Computed values

r2SCAN on r2SCAN+rVV10 geometries predicts that reacted SiH3(NMe2) (split into C2H6NSi (on Rh) and 3 × H (on Rh)) on bare Rh(111) (coverage 1.01 per nm²) (remark: other products may be lower) has a work function with the adsorbate of 4.25 eV. r2SCAN predicts that Ca+Ta co-substituted rocksalt GaN (cation-site fractions: 4.17% Ca, 2.08% Ta) (fully relaxed, single Ga45Ca2TaN48 SQS) (remark: not checked against measurements) has a lattice constant a of 4.257 Å.